First-principles data

GGA-PBE gives P substituting for As in InAlAsSb [R3m] (1 in 7) a DOS near E_F (about ±0.4 eV) of 0.064 states/eV per atom.
PBE+D3 predicts that In₃Te₄ [#227] has a DOS near E_F (about ±0.4 eV) of 0.337 states/eV per atom.